DFT results

Calculations on an In-for-Al substitution in RuAl intermetallic (No. 221) with DFT (PBEsol) (remark: not checked against measurements) yield a relative formation energy of In (most stable site = 0) under extreme Ru-rich conditions, at which a native defect forms at no energy cost of 0.00 eV, a relative formation energy of In (most stable site = 0) under extreme Al-rich conditions, at which a native defect forms at no energy cost of 1.08 eV and a relative formation energy of In (most stable site = 0) at chemical potentials midway between the two limits of 0.00 eV.

Calculations on In on Al's site in CuAl2 (I4/mcm) with RPBE (remark: not checked against measurements) yield a relative formation energy of In (most stable site = 0) under extreme Cu-rich conditions, at which a native defect forms at no energy cost of 0.00 eV, a relative formation energy of In (most stable site = 0) under extreme Al-rich conditions, at which a native defect forms at no energy cost of 0.00 eV and a relative formation energy of In (most stable site = 0) at chemical potentials midway between the two limits of 0.00 eV.

Calculations on an In-for-Ni substitution in NiAl intermetallic (No. 221) with r2SCAN meta-GGA (remark: not checked against measurements) yield a relative formation energy of In (most stable site = 0) under extreme Ni-rich conditions, at which a native defect forms at no energy cost of 2.83 eV, a relative formation energy of In (most stable site = 0) under extreme Al-rich conditions, at which a native defect forms at no energy cost of 0.78 eV and a relative formation energy of In (most stable site = 0) at chemical potentials midway between the two limits of 1.81 eV.

Calculations on an In-for-Ti substitution in TiSi2 (titanium silicide) (No. 70) (cell axes in order of increasing length a, b, c) with r2SCAN meta-GGA (remark: not checked against measurements) yield a relative formation energy of In (most stable site = 0) under extreme Ti-rich conditions, at which a native defect forms at no energy cost of 3.34 eV, a relative formation energy of In (most stable site = 0) under extreme Si-rich conditions, at which a native defect forms at no energy cost of 0.00 eV and a relative formation energy of In (most stable site = 0) at chemical potentials midway between the two limits of 0.60 eV.